When an O atom (in CO; bonded to C) of reacted W(CO)6 (split into C5O5W (on Ru) and CO (on Ru)) on bare Ru(0001) slab (adsorbed at a surface density of 0.99 × 10¹⁴ per cm²) is calculated with r²SCAN ΔSCF on r²SCAN+rVV10 geometries (remark: its lab check passed, but had no case like this; other products may be lower), the O 1s core-level binding energy relative to E_F (calibrated against one experimental peak) is 530.31 eV. When a C atom (bonded to 3 H and N; one of 8 alike) of intact adsorbed Hf(NMe2)4 on uncovered (111) face of CoSi2 with a terminal silicon–cobalt–silicon trilayer (adsorbed at a surface density of 0.91 × 10¹⁴ per cm²) is calculated with RPBE ΔSCF on r²SCAN+rVV10 geometries (remark: its lab check passed, but had no case like this), the C 1s core-level binding energy relative to E_F (calibrated against one experimental peak) is 285.42 eV. When gallium-site bismuth in indium gallium zinc oxide in R3m is calculated with r2SCAN, the d_NN(Bi–O) at q = +2 is 2.04 Å, the displacement of Bi from the lattice site in charge state +2 is 0.03 Å, the d_NN(Bi–O) at q = +1 is 2.12 Å, the displacement of Bi from the lattice site in charge state +1 is 0.04 Å, the d_NN(Bi–O) at q = 0 is 2.19 Å and the displacement of Bi from the lattice site in charge state 0 is 0.06 Å. When substitutional Mo on the Ru site in amorphous Ru50Ti50 (mean of the per-site values) is calculated with RPBE on r²SCAN geometries (remark: not checked against measurements; a learned potential made the glass; sites were chosen for an easy hop of the host's atom), the binding energy to a neighboring Ru vacancy (positive = attractive) is -0.14 eV and the hopping barrier to a neighbouring vacant Ru site is 0.54 eV. When an In atom (bonded to 5 O at 2.07 to 2.25 Å) in amorphous oxide with a metal composition of In:Ga:Zn = 1:1:2 (defect-free, melt-quenched sample 6) is calculated with r²SCAN with semicore states (remark: such values missed their lab check, which had only other elements; a learned potential made the glass; the sign means little, as η is near 1), the indium-115 quadrupolar coupling C_Q is 240 MHz. When a single palladium adatom on the clean (100) surface of silicon with a p(2×2) buckled-dimer reconstruction is calculated with r²SCAN+rVV10 (remark: this method missed its lab check on metal adatoms), the adsorption energy relative to the free atom (negative = bound) is -4.341 eV. We ran r²SCAN+rVV10 on boron-site indium in h-boron nitride (remark: the spin is unsure) and found that its N_unpaired (q = +1) is 1, its N_unpaired (q = 0) is 0.0, its N_unpaired (q = -1) is 1, its N_unpaired (q = -2) is 0.0, its In local moment for q = +1 (PAW sphere) is 0.00 μ_B and its In local moment for q = -1 (PAW sphere) is 0.34 μ_B. We ran r²SCAN+rVV10 on a free-standing (01-12) film of 8 cation layers cut from α (corundum, R-3c) Al2O3 (indexed on a 4.8 × 4.8 × 13.0 Å cell, with 3 H2O taken up on each face per 24 Å² cell) (remark: not checked against measurements; some molecules are loosely bound and turn easily; sensitive to the arrangement of H) and found that its magnitude of the vacuum-level offset between the two faces is 0.00 eV and its Δ(E_vac − E_VBM) relative to the bare film (bulk VBM, mean of the two faces) is -1.00 eV. When dissociative electron capture by gaseous PCl2 to give PCl + Cl⁻ is calculated with B2GP-PLYP-D3(BJ)//ωB97X-D3(BJ) (remark: not checked against measurements), the thermodynamic threshold energy at 0 K is -0.27 eV. We ran r2SCAN on zirconium-site gallium in polar orthorhombic zirconia (remark: this charge state isn't settled) and found that its d_NN(Ga–O) at q = -3 is 2.12 Å and its displacement of Ga from the lattice site in charge state -3 is 0.15 Å. When a Si atom (in C4H10O2Si; bonded to 2 O, and to 2 O of the surface) of the adsorbed product of the step O-H* + O-Si(OEt)3* → (O)2Si(OEt)2* + EtOH (earlier: Si(OEt)4 binds at O-H and loses OEt as EtOH) on amorphous SiO2 with 4.1 OH per nm² (coverage 0.69 per nm²) is calculated with r²SCAN+rVV10 (remark: one small patch, and a learned potential made the glass; the surface is metastable, as it has a lower form; the product may have lower forms), the smallest bonded Si–O distance is 1.61 Å, the Si-O bond length (max) is 1.62 Å, the minimum Si–O bond distance to the substrate is 1.63 Å, the maximum bond length r_max(Si–O_surf) is 1.66 Å and the Δz above the uppermost heavy atom of the adsorbate-free surface is 0.5 Å. We ran rev-vdW-DF2//r²SCAN+rVV10 on the reaction [C4H9S]* + MoCl5 → Cl* + [C4H9S]MoCl4 at a full inhibitor layer of butanethiol (bound by BuSH + OH* → C4H9S* + H2O; 4.1 per nm²) on amorphous WO3 with 4.1 OH/nm² (model of the native oxide on W) (cell footprint 1.46 nm²) (remark: not checked against measurements; a structure isn't fully relaxed; one patch of a glass that a learned potential made; other bonds change too) and found that its reaction energy from the separated reactants to the adsorbed products is -0.17 eV. We ran PBEsol on In-doped monoclinic HfO2 (P21/c) with In on 6.25% of cation sites and charge-compensating vacancies on 1.56% of O sites (epitaxially strained to the (001) plane of the polar phase at +2% biaxial strain, in its own lowest-energy orientation, single Hf30In2O63 SQS) (remark: not checked against measurements) and found that its shortest axis of the pseudocubic unit cell is 5.123 Å, its middle pseudocubic lattice parameter is 5.129 Å and its max(a_pc, b_pc, c_pc) is 5.335 Å. When substitutional P on the Mo site at the 1/2⟨111⟩ edge dislocation in molybdenum in Im-3m (dislocation with b = 1/2⟨111⟩ lying along ⟨112⟩ in the (110) slip plane, defect–image distance 7.7 Å along the line) is calculated with r²SCAN on PBEsol geometries (remark: this method missed its lab check in other metals), the dislocation binding energy E_b (E_b > 0 means attraction) is 1.76 eV. We ran r²SCAN+rVV10 on dysprosium-doped wurtzite AlN (16.7% of cation sites) (cell and ions relaxed to zero stress, single Al40Dy8N48 SQS cell) and found that its open-circuit longitudinal sound velocity along the c axis is 8.40 km s⁻¹. We ran a mean-field microkinetic model on rev-vdW-DF2 (worse than guessing on published processes) on thermal ALD of PtSi on Si-terminated PtSi(011) (b < a < c setting) using sequential Pt(CH2CHCH2)2, Si2Cl6 and H2 pulses (doses: 10 Pa for 2 s then 100 Pa for 10 s then 100 Pa for 10 s, with 5 s purges) (remark: this model missed its lab check; growth from the precursor alone may be false; the model has no sink for the precursor's carbon, so any that stays limits growth; saturation is unsure, as dense layers rebuild the surface; no growth of PtSi, with solid C favoured; that may be false, as this functional puts deposition too far uphill; not yet steady) and found that its net areal density of Pt atoms added per cycle at 100 °C is 0.00 atoms/nm² and its net areal density of Si atoms added per cycle at 100 °C is 0.00 atoms/nm². When CH3I adsorbed on Cu(111) is calculated with detailed balance with unit sticking on rev-vdW-DF2 (remark: this method missed its lab check on binding energies), the log10 of the desorption rate constant in s⁻¹ at 200 °C is 9.1, the log10 of the desorption rate constant in s⁻¹ at 300 °C is 10.0 and the log10 of the desorption rate constant in s⁻¹ at 400 °C is 10.6. When an O vacancy with added 2 Cl near the interface of amorphous Al2O3 on amorphous InGaZnO4 (0.6 Å into the amorphous Al2O3 from interface 1) is calculated with TASK (remark: one site in one model; one charge is only metastable; the glass itself may hold the carrier; the same calculation in HSE06 missed its lab check), the E(+2/+1) − E_V, with E_V of amorphous InGaZnO4 is -0.16 eV, the E(+2/0) − E_V, with E_V of amorphous InGaZnO4 is -0.29 eV and the E(+1/0) − E_V, with E_V of amorphous InGaZnO4 is -0.42 eV. We ran ωB97M-V//PBE0-D3(BJ) on the gas-phase reaction Ni(CO)3(py) → Ni(CO)3 + pyridine (py: pyridine) (remark: this method missed its lab check; unsure, as CCSD(T) disagrees) and found that its BDE at 298 K is 63.3 kJ mol⁻¹, its Gibbs free energy change of the reaction at 298 K and 1 bar is 20 kJ mol⁻¹, its Gibbs free energy change of the reaction at 500 K and 1 bar is -12 kJ mol⁻¹ and its Gibbs free energy change of the reaction at 700 K and 1 bar is -43 kJ mol⁻¹. When a surface As atom (bonded to Ga and 2 In; level with the surface's top heavy atom; one of 3 alike) of pristine In0.5Ga0.5As (110) facet is calculated with PBEsol ΔSCF on r²SCAN+rVV10 geometries (remark: its lab check passed, but had no case like this; the alloy is an ordered stand-in), the As 3d5/2 relative binding energy (substrate line set to zero) is -0.16 eV. We ran r²SCAN+rVV10 on a gain peak (mostly the O-H stretch of hydrogen-bonded OH bonded to two Hf; the higher in wavenumber of 2 such) in the infrared difference spectrum (after less before, reacting groups only, field normal to the surface, 20 cm-1 line width) of the step O-H* + MoO2Cl2 → O-MoO2Cl* + HCl on hydroxylated m-HfO2(-111) (2.3 terminal OH and 2.3 μ-OH per nm²) (cell covering 1.3 square nanometres) (remark: such values missed their lab check in r2SCAN+rVV10; the product may have lower forms) and found that its harmonic frequency is 3670 1/cm. We ran LDA on a 4-monolayer WSe2 film in the AbA/BcB/CaC/AbA configuration (stacking written from the bottom layer up, anion sites capitalized, field D/ε0 applied normal to the layers, positive toward the top, no relaxation in the field, top vacuum referenced to bottom vacuum after subtracting the applied potential ramp) (remark: not checked against measurements) and found that its potential step at an applied field of 2 V/nm is 4302.2 mV. We ran PBEsol on aluminum-site tungsten in ruthenium aluminide in Pm-3m (remark: not checked against measurements) and found that its E_f − E_f,min for W sites, Ru-rich limit bounded by zero native defect formation energy is 0.00 eV, its E_f − E_f,min for W sites, Al-rich limit bounded by zero native defect formation energy is 0.00 eV and its E_f − E_f,min for W sites at mid-range chemical potentials is 0.00 eV. When tetragonal (P42/nmc) ZrO2 with Ca on 3.12% of the cation sites and Ta on 6.25% of the cation sites (stress-free, one quasi-random Zr29Ta2CaO64 cell) is calculated with r²SCAN+rVV10, the Ta effective coordination number is 4.7, the average bond length of Ta is 1.952 Å, the Zr effective coordination number is 6.7, the average bond length of Zr is 2.156 Å, the Ca effective coordination number is 7.7 and the average bond length of Ca is 2.340 Å. We ran RPBE//rev-vdW-DF2 on CO2 adsorbed on the Ir(111) surface precovered with 3.9 × 10^14 CH/cm² (1.03 nm² of surface per periodic cell) (remark: the same calculation in rev-vdW-DF2 missed its lab check on clean surfaces) and found that its adsorption energy E_ads (negative = bound) is 0.08 eV and its change in adsorption energy relative to the clean surface (positive = weaker binding) is -0.03 eV. When bare Al(110) following bromine adsorption, 2.2 × 10¹⁴ cm⁻² Br added (simulation cell with a 0.90 nm² cross-section parallel to the surface) is calculated with r²SCAN+rVV10, the number of broken back bonds per cell is 0.0. We ran PBE0-D3(BJ)//ωB97X-D3(BJ) on the removal of one oxygen atom from an isolated MoOCl(NH2) molecule to leave MoCl(NH2) (remark: not checked against measurements; a ground state's spin is unsure) and found that its bond dissociation energy at 0 K is 6.30 eV. When aqueous-phase scission of the germanium–silicon bond in Ge(OH)3-SiH3 (a molecular model for SiGe) by the OH⁻ ion (1 M etchant, 3 more waters treated explicitly, associative channel) is calculated with ωB97M-V/SMD//B3LYP-D4 (remark: this method missed its lab check; ωB97M-V's barriers for Ge and SiGe are far above those from measured etch rates), the overall free-energy barrier ΔG‡ (25 °C, largest climb from the reactants or any earlier minimum) is 80.9 kJ mol⁻¹, the base-10 logarithm of the per-bond Eyring rate in s⁻¹ at 25 °C and an etchant concentration of 1 mol L⁻¹ is -1.4 and the per-bond log_10(k_TST/L mol⁻¹ s⁻¹) at 25 °C in the dilute limit is -1.4. When the reactant complex of the gas-phase abstraction Cu(iPr-amd) + CH3 → Cu(CH3CH(CH2)NC(CH3)NCH(CH3)CH3) + CH4 (doublet; iPr-amd: N,N'-diisopropylacetamidinate) is calculated with ωB97X-D3(BJ), the C–H separation for the bond that undergoes scission in the reaction is 1.10 Å, the carbon-hydrogen bond order from Mayer analysis for the bond that the reaction breaks is 0.96, the d(C–H) for the bond formed by the reaction is 2.93 Å and the Mayer bond index of the C-H bond that the reaction creates is 0.00. When the etch step (*Ge)SiHF2 + HF(g) → *GeH + SiHF3(g) (HF breaking the last Si-Ge back bond) on Ge(111), with one H on each top Ge atom (1.25 nm² cell) is calculated with HSE06-D3(BJ)//r²SCAN+rVV10 (remark: its k-points omit Γ, so the gap may be too wide), the lowest unoccupied eigenvalue of the reacted slab, referenced to the vacuum level, with no gas-phase products present is -3.05 eV. We ran B2GP-PLYP-D3(BJ)//ωB97X-D3(BJ) on the gas-phase dissociative ionization e⁻ + Ta(NtBu)Br → TaBr⁺ + NtBu + 2 e⁻ (remark: not checked against measurements; a ground state's spin is unsure) and found that its thermodynamic threshold energy at 0 K is 13.66 eV. When interstitial hydrogen near the interface of a HfO2/SiO2 stack on Si0.75Ge0.25(001) strained to the Si lattice (1.6 Å into the amorphous SiO2 from interface 1, the upper (001) face of Si0.75Ge0.25 against SiO2, bonded to 1 O at charge +1, bonded to 1 Si at charge -1) is calculated with TASK (remark: one site in one model; one charge is only metastable; a lower state of another sort isn't counted; the same calculation in HSE06 missed its lab check), the E_t − E_v (0/-1), Si0.75Ge0.25 is -1.81 eV.